Calculated properties

NbMo₂S₂Se₄ (Cm), nanosheet, number of layers: 1
functional: r²SCAN+D3(BJ)
density of electronic states g(E) within roughly 0.2 eV on either side of the Fermi level: 0.448 states/eV per atom

BaPd₄B (Pnma), (001) face, thickness t = 6.0 Å
functional: r²SCAN+SOC
density of electronic states g(E) within roughly 0.2 eV on either side of the Fermi level: 0.324 states/eV per atom

YPd₂Zn₄ (P4₂/mnm), (100) face, thickness t = 7.3 Å
functional: r2SCAN
work function Φ: 4.07 eV

Ge₃As₂P (C2/m), nanosheet, 2 monolayers
functional: MACE-MPA-0+D3(BJ) (machine-learned potential)
cleaving energy: 0.58 J m-2

Al2MoO6 (P42/mnm), (100) surface, 9.0 Å film
functional: PBEsol
computed E_g^dir: 0.659 eV

1T-NbS₂ (P3̄m1)
functional: rVV10
mean atomic volume: 19.9 Å^3/atom

CoAsTe (P2₁3), (001) face, thickness t = 8.9 Å
functional: PBEsol
electron affinity (EA): 4.67 eV

PbCdSnTe3 (Imm2), (010) surface, 12.6 Å film
functional: r²SCAN+SOC
density of electronic states g(E) within roughly 0.2 eV on either side of the Fermi level: 0.037 states/eV per atom

KRh₂P₂ (I4/mmm), (101) face, thickness t = 3.7 Å
functional: vdW-DF3-opt1
remark: doubtful: it includes the strain energy of another functional's geometry
surface energy γ: 1.19 J m-2

FeRuAg₂O₈ (I4̄)
functional: r2SCAN
remark: doubtful: the cell and its end members may not have kept one structure
RuAgO₄–FeAgO₄ mixing energy (I41/a endmembers as reference): -37.97 meV/atom

perovskite SrIrO₃
functional: r2SCAN
density of electronic states g(E) within roughly 0.4 eV on either side of the Fermi level: 0.631 states/eV per atom

BeCN₂ (I4̄2d), (110) face, thickness t = 13.6 Å
functional: PBEsol
surface energy γ: 0.31 J m-2

MoPd6Zn (P4/mmm), neutral B interstitial, 32-atom cell
functional: AM05
density of electronic states g(E) within roughly 0.4 eV on either side of the Fermi level: 0.583 states/eV per atom

YbPdZn, (001) film, about 8 Å thick
functional: HSE06
work function Φ: 2.65 eV

Ta7NbN4 (P3m1), neutral Ta vacancy (site 1 of 7), 48-atom cell
functional: HSE06
density of electronic states g(E) within roughly 0.4 eV on either side of the Fermi level: 0.348 states/eV per atom

CrTaC₂ (P4/mmm), (110) face, thickness t = 8.6 Å
functional: LDA
density of electronic states g(E) within roughly 0.2 eV on either side of the Fermi level: 0.870 states/eV per atom
largest on-site spin moment: 0.000 μB